Computed values

Compound & System & Functional & Remark & NQCC C_Q for Ga-71 [MHz] \\
\hline
amorphous phase of InGaZnO$_4$ (3 K/ps quench) & Ga atom (bonded to 5 O at 1.86 to 2.07 Å), defect-free, quenched sample 4 & r2SCAN with semicore states & such values missed their lab check; a learned potential made the glass & -20.5 \\